Compound & Space group & System & Functional & Remark & CBM effective mass [m_0] \\
\hline
SnGeTe$_{2}$ & - & sheet, ε$_{biax}$ = +2% in plane & GGA-PBEsol & - & 0.11 \\
BiGaS2Te & Imm2 & - & LDA & - & 0.79 \\
LaYSc2O6 & Cm & - & LDA & - & 1.33 \\
cubic Rb$_{2}$KInF$_{6}$ & - & - & GGA-PBEsol & - & 0.54 \\
WMoS$_{2}$Se$_{2}$ & Pm & (001) biaxial strain, ε$_{∥}$ = -4.5%, ε$_{⊥}$ = 0 & revPBE & doubtful & 0.41 \\
Cs2HfCl6 & Fm-3m & +1.5% biaxial strain in the (110) plane & GGA-PBEsol & doubtful & 1.87 \\
RbLiF$_{2}$ & C2/c & -1% uniaxial strain parallel to [100] & GGA-PBEsol & - & 0.54 \\
Ba$_{3}$Sn$_{2}$ & P4$_{3}$2$_{1}$2 & under uniaxial strain of -1.5% in the [001] direction, other dimensions fixed & GLLB-SC & - & 0.94 \\